DFT results

With r2SCAN+rVV10, we obtain for a Cl atom (bonded to Zn of the surface; accepting an H bond from O) of reacted GaCl3 (split into Cl2Ga (on O) and Cl (on Zn)) on amorphous InGaZnO4 with a surface OH density of 6.9 nm⁻² (coverage 0.86 per nm²) (remark: one small patch, and a learned potential made the glass; the surface is metastable, as it has a lower form; other products may be lower) a bond length Cl-Zn (to the surface) of 2.28 Å, a hydrogen-bond length from H to its acceptor (accepted from O) of 1.94 Å and a height above the adsorbate-free surface's top heavy atom of -1.3 Å.

Calculations on a surface O atom (bonded to H and Hf, and to Hf of the adsorbate; donating an H bond to O; 0.3 Å above the adsorbate-free surface's top heavy atom) beside intact adsorbed Hf(OMe)4 on OH-terminated m-HfO2(-111) (terminal OH: 2.3 nm⁻², bridging OH: 2.3 nm⁻²) (coverage 0.76 per nm²) with HSE06 ΔSCF on r2SCAN+rVV10 geometries (remark: its lab check passed, but had no case like this; a bond of the surface opens) yield a core-level O 1s binding energy (from the vacuum level of the adsorbate-free surface, calibrated to one measured line) of 536.54 eV and a core-level O 1s binding-energy shift (relative to the substrate's own line) of 1.35 eV.